DFT results

| Formula | Space group | Functional | D(E_F) [per eV per atom] |
|---|---|---|---|
| monoclinic MgPd8P2 | C2/m, No. 12 | r2SCAN | 0.32 |
| triclinic Pd2Au13 | P-1, No. 2 | r2SCAN | 0.28 |